Calculated properties

wurtzite aluminium nitride, Hf_{Al}–Vac_{N}, N↑ − N↓ equivalent to 1 μB at q = +3 and 0 μB at q = +2 | DD-r2SCAN (remark: the pair isn't bound at some charges; such values missed their lab check) | reorganisation energy λ for q = +3, starting at the q = +2 equilibrium geometry 1.07 eV | Huang–Rhys S of the final charge state +3 after a vertical transition at the geometry of charge state +2 30 | 1D effective phonon energy ħΩ, charge +3, +3/+2 CCD 31 meV | reorganisation energy λ for q = +2, starting at the q = +3 equilibrium geometry 1.09 eV | Huang–Rhys S of the final charge state +2 after a vertical transition at the geometry of charge state +3 28 | 1D effective phonon energy ħΩ, charge +2, +3/+2 CCD 34 meV
diamond cubic elemental silicon, Ga_{Si}–Ga_{Si}, N↑ − N↓ equivalent to 0 μB at q = 0 and 1 μB at q = -1 | HISS (remark: such values missed their lab check) | reorganisation energy λ for q = 0, starting at the q = -1 equilibrium geometry 0.32 eV | Huang–Rhys S of the final charge state 0 after a vertical transition at the geometry of charge state -1 19 | 1D effective phonon energy ħΩ, charge 0, 0/-1 CCD 17 meV | reorganisation energy λ for q = -1, starting at the q = 0 equilibrium geometry 0.41 eV | Huang–Rhys S of the final charge state -1 after a vertical transition at the geometry of charge state 0 18 | 1D effective phonon energy ħΩ, charge -1, 0/-1 CCD 23 meV
4H-carborundum (P6_3mc, #186), C_{Si}–F_{C}, Si_h–C_k site pair, total magnetization 0 μ_B (q = +1) and 1 μ_B (q = 0) | DD-r2SCAN (remark: may be a broken-symmetry spin state; such values missed their lab check) | reorganisation energy λ for q = +1, starting at the q = 0 equilibrium geometry 0.77 eV | reorganisation energy λ for q = 0, starting at the q = +1 equilibrium geometry 0.79 eV
zinc-blende Si0.5Ge0.5, H_{i}–O_{i}, alloy with ordered site occupancy, spin-only moment 1 μ_B at charge state 0, 0 μ_B at charge state -1 | HSE06 (remark: one charge is never the lowest (negative U); such values missed their lab check) | reorganisation energy λ for q = 0, starting at the q = -1 equilibrium geometry 0.35 eV | Huang–Rhys S of the final charge state 0 after a vertical transition at the geometry of charge state -1 21 | 1D effective phonon energy ħΩ, charge 0, 0/-1 CCD 16 meV | reorganisation energy λ for q = -1, starting at the q = 0 equilibrium geometry 0.48 eV | Huang–Rhys S of the final charge state -1 after a vertical transition at the geometry of charge state 0 20 | 1D effective phonon energy ħΩ, charge -1, 0/-1 CCD 24 meV
rock-salt magnesium monoxide, point defect Mn_{Mg}, N↑ − N↓ equivalent to 3 μB at q = +2 and 4 μB at q = +1 | HISS (remark: such values missed their lab check) | reorganisation energy λ for q = +2, starting at the q = +1 equilibrium geometry 1.61 eV | Huang–Rhys S of the final charge state +2 after a vertical transition at the geometry of charge state +1 23 | 1D effective phonon energy ħΩ, charge +2, +2/+1 CCD 65 meV | reorganisation energy λ for q = +1, starting at the q = +2 equilibrium geometry 1.83 eV | Huang–Rhys S of the final charge state +1 after a vertical transition at the geometry of charge state +2 27 | 1D effective phonon energy ħΩ, charge +1, +2/+1 CCD 63 meV
zinc-blende gallium monoarsenide (F-43m, #216), Vac_{Ga}–H_{i}, N↑ − N↓ equivalent to 2 μB at q = 0 and 1 μB at q = -1 | HISS (remark: the spin is unsure; such values missed their lab check) | reorganisation energy λ for q = 0, starting at the q = -1 equilibrium geometry 0.23 eV | Huang–Rhys S of the final charge state 0 after a vertical transition at the geometry of charge state -1 19 | 1D effective phonon energy ħΩ, charge 0, 0/-1 CCD 12 meV | reorganisation energy λ for q = -1, starting at the q = 0 equilibrium geometry 0.36 eV | Huang–Rhys S of the final charge state -1 after a vertical transition at the geometry of charge state 0 25 | 1D effective phonon energy ħΩ, charge -1, 0/-1 CCD 14 meV
wurtzite gallium mononitride, S_{N}–Vac_{Ga}, net magnetization 3 μB (q = +1), 2 μB (q = 0), metastable geometry for q = 0 | r²SCAN (remark: the spin is unsure; such values missed their lab check) | reorganisation energy λ for q = +1, starting at the q = 0 equilibrium geometry 0.46 eV | Huang–Rhys S of the final charge state +1 after a vertical transition at the geometry of charge state 0 11 | 1D effective phonon energy ħΩ, charge +1, +1/0 CCD 33 meV | reorganisation energy λ for q = 0, starting at the q = +1 equilibrium geometry 0.38 eV | Huang–Rhys S of the final charge state 0 after a vertical transition at the geometry of charge state +1 8.7 | 1D effective phonon energy ħΩ, charge 0, +1/0 CCD 33 meV
α-quartz silicon(IV) oxide, Ge_{Si}–H_{i}, N↑ − N↓ equivalent to 0 μB at q = +1 and 1 μB at q = 0 | DD-r2SCAN (remark: it has rearranged away from the named sites; one charge is never the lowest (negative U); such values missed their lab check) | reorganisation energy λ for q = +1, starting at the q = 0 equilibrium geometry 3.54 eV | reorganisation energy λ for q = 0, starting at the q = +1 equilibrium geometry 2.90 eV
monoclinic ZrO2 (P21/c), Cd on Zr's site, net spin 0 μB at charge 0 and 1 μB at charge -1 | HISS (remark: a lower electronic state was found; one charge is never the lowest (negative U); from an extrapolated curve; such values missed their lab check) | reorganisation energy λ for q = -1, starting at the q = 0 equilibrium geometry 4.62 eV
β-trisilicon tetranitride, H_{i}–H_{i}, net magnetization 1 μB (q = -1), 0 μB (q = -2), metastable geometry for q = -2 | HSE06 (remark: one charge is never the lowest (negative U); the pair isn't bound at some charges; from an extrapolated curve; such values missed their lab check) | reorganisation energy λ for q = -2, starting at the q = -1 equilibrium geometry 1.59 eV | Huang–Rhys S of the final charge state -2 after a vertical transition at the geometry of charge state -1 28
diamond (carbon), Sn_{C}–H_{i}, N↑ − N↓ equivalent to 0 μB at q = +1 and 1 μB at q = 0 | HSE06 (remark: the pair isn't bound at some charges; such values missed their lab check) | reorganisation energy λ for q = +1, starting at the q = 0 equilibrium geometry 1.71 eV | reorganisation energy λ for q = 0, starting at the q = +1 equilibrium geometry 0.66 eV
c-diindium trioxide, N_{O}–Vac_{In}, at the In site with 6 O neighbors (average distance 2.19 Å), spin moment 0 μB in the +2 charge state and 1 μB in the +1 charge state | HSE06 (remark: it has rearranged away from the named sites; one charge is never the lowest (negative U); from an extrapolated curve; such values missed their lab check) | reorganisation energy λ for q = +1, starting at the q = +2 equilibrium geometry 1.48 eV | Huang–Rhys S of the final charge state +1 after a vertical transition at the geometry of charge state +2 37
ordered Hf0.5Zr0.5O2 (Pc, #7), Mg_{Hf}–H_{i}, net magnetization 1 μB (q = 0), 0 μB (q = -1), metastable geometry for q = 0 | HISS (remark: one charge is never the lowest (negative U); such values missed their lab check) | reorganisation energy λ for q = 0, starting at the q = -1 equilibrium geometry 1.25 eV | Huang–Rhys S of the final charge state 0 after a vertical transition at the geometry of charge state -1 35 | 1D effective phonon energy ħΩ, charge 0, 0/-1 CCD 30 meV | reorganisation energy λ for q = -1, starting at the q = 0 equilibrium geometry 1.91 eV | Huang–Rhys S of the final charge state -1 after a vertical transition at the geometry of charge state 0 54 | 1D effective phonon energy ħΩ, charge -1, 0/-1 CCD 32 meV
bixbyite yttrium sesquioxide, point defect Al_{Y}, at the Y site with 6 O neighbors (average distance 2.28 Å), spin moment 2 μB in the +2 charge state and 1 μB in the +1 charge state | HISS (remark: such values missed their lab check) | reorganisation energy λ for q = +2, starting at the q = +1 equilibrium geometry 1.33 eV | Huang–Rhys S of the final charge state +2 after a vertical transition at the geometry of charge state +1 34 | 1D effective phonon energy ħΩ, charge +2, +2/+1 CCD 34 meV | reorganisation energy λ for q = +1, starting at the q = +2 equilibrium geometry 1.42 eV | Huang–Rhys S of the final charge state +1 after a vertical transition at the geometry of charge state +2 35 | 1D effective phonon energy ħΩ, charge +1, +2/+1 CCD 37 meV
beta-gallium sesquioxide (C2/m, #12), point defect O_{i}, net magnetization 0 μB (q = 0), 1 μB (q = -1), metastable geometry for q = 0 | DD-r2SCAN (remark: a lower electronic state was found; one charge is never the lowest (negative U); such values missed their lab check) | reorganisation energy λ for q = 0, starting at the q = -1 equilibrium geometry 3.00 eV
corundum (aluminum(III) oxide), point defect Co_{Al}, net magnetization 0 μB (q = 0), 1 μB (q = -1), metastable geometry for q = -1 | r²SCAN (remark: a lower electronic state was found; such values missed their lab check) | reorganisation energy λ for q = 0, starting at the q = -1 equilibrium geometry 1.35 eV | Huang–Rhys S of the final charge state 0 after a vertical transition at the geometry of charge state -1 18 | 1D effective phonon energy ħΩ, charge 0, 0/-1 CCD 66 meV | reorganisation energy λ for q = -1, starting at the q = 0 equilibrium geometry 1.41 eV | Huang–Rhys S of the final charge state -1 after a vertical transition at the geometry of charge state 0 20 | 1D effective phonon energy ħΩ, charge -1, 0/-1 CCD 63 meV
baddeleyite-type hafnium(IV) oxide, S_{O}–Vac_{O}, at O sites with 3 Hf neighbors (average 2.08 Å) and 3 Hf neighbors (average 2.08 Å), spin moment 1 μB in the +3 charge state and 0 μB in the +2 charge state, with the +2 charge state in a metastable structure | DD-r2SCAN (remark: it has rearranged away from the named sites; one charge is never the lowest (negative U); such values missed their lab check) | reorganisation energy λ for q = +3, starting at the q = +2 equilibrium geometry 1.06 eV | Huang–Rhys S of the final charge state +3 after a vertical transition at the geometry of charge state +2 30 | 1D effective phonon energy ħΩ, charge +3, +3/+2 CCD 29 meV | reorganisation energy λ for q = +2, starting at the q = +3 equilibrium geometry 1.32 eV | Huang–Rhys S of the final charge state +2 after a vertical transition at the geometry of charge state +3 37 | 1D effective phonon energy ħΩ, charge +2, +3/+2 CCD 31 meV
zircon-type hafnium(IV) silicate, point defect Co_{Hf}, N↑ − N↓ equivalent to 3 μB at q = -2 and 2 μB at q = -3 | HISS (remark: such values missed their lab check) | reorganisation energy λ for q = -2, starting at the q = -3 equilibrium geometry 1.13 eV | Huang–Rhys S of the final charge state -2 after a vertical transition at the geometry of charge state -3 28 | 1D effective phonon energy ħΩ, charge -2, -2/-3 CCD 34 meV | reorganisation energy λ for q = -3, starting at the q = -2 equilibrium geometry 1.04 eV | Huang–Rhys S of the final charge state -3 after a vertical transition at the geometry of charge state -2 27 | 1D effective phonon energy ħΩ, charge -3, -2/-3 CCD 31 meV
rutile tin(IV) oxide, point defect Mo_{Sn}, N↑ − N↓ equivalent to 1 μB at q = +1 and 2 μB at q = 0 | r²SCAN (remark: one charge would lose its carrier to a band; such values missed their lab check) | reorganisation energy λ for q = +1, starting at the q = 0 equilibrium geometry 0.75 eV | Huang–Rhys S of the final charge state +1 after a vertical transition at the geometry of charge state 0 11 | 1D effective phonon energy ħΩ, charge +1, +1/0 CCD 61 meV | 1D effective phonon energy ħΩ, charge 0, +1/0 CCD 59 meV | photoluminescence linewidth at 0 K for recombination of a valence-band hole with the defect in charge state 0 0.53 eV
cubic indium monophosphide (F-43m, #216), point defect Cr_{In}, N↑ − N↓ equivalent to 3 μB at q = 0 and 4 μB at q = -1 | DD-r2SCAN (remark: such values missed their lab check) | reorganisation energy λ for q = 0, starting at the q = -1 equilibrium geometry 0.19 eV | Huang–Rhys S of the final charge state 0 after a vertical transition at the geometry of charge state -1 13 | 1D effective phonon energy ħΩ, charge 0, 0/-1 CCD 13 meV | reorganisation energy λ for q = -1, starting at the q = 0 equilibrium geometry 0.18 eV | Huang–Rhys S of the final charge state -1 after a vertical transition at the geometry of charge state 0 13 | 1D effective phonon energy ħΩ, charge -1, 0/-1 CCD 13 meV
rutile TiO2 (P42/mnm), Cu on Ti's site, net spin 4 μB at charge +1 and 3 μB at charge 0 | DD-r2SCAN (remark: the same atoms are lower as another defect; depends on the cell's size; from an extrapolated curve; such values missed their lab check) | reorganisation energy λ for q = +1, starting at the q = 0 equilibrium geometry 1.12 eV | Huang–Rhys S of the final charge state +1 after a vertical transition at the geometry of charge state 0 33
c-boron monoarsenide, point defect Sc_{B}, N↑ − N↓ equivalent to 1 μB at q = +1 and 0 μB at q = 0 | HISS (remark: it has rearranged away from the named sites; such values missed their lab check) | reorganisation energy λ for q = 0, starting at the q = +1 equilibrium geometry 0.45 eV
indium gallium zinc oxide (P2/m, #10), F_{O}–F_{i}, cation-ordered model, O sublattice site surrounded by 2 Ga + 2 Zn at 1.99 Å on average, spin moment 2 μB at charge +2 and 1 μB at charge +1, higher-energy local minimum at charge +1 | DD-r2SCAN (remark: from an extrapolated curve; such values missed their lab check) | reorganisation energy λ for q = +2, starting at the q = +1 equilibrium geometry 1.23 eV | Huang–Rhys S of the final charge state +2 after a vertical transition at the geometry of charge state +1 37